First-principles data

* Si3H8 adsorbed on Si-terminated CoSi2(111) precovered with 1.8 PF3 per nm², 1.12 nm² cell: rev-vdW-DF2 r$_{max}$(Si–H), adsorbate-internal bonds 1.50 Å, Si-Si bond length of the adsorbed species 2.35 Å